Simulation summary

Within SCAN, KY(TeO3)2 (space group Pnma) is found to have an enthalpy of formation of -2.1 eV/atom.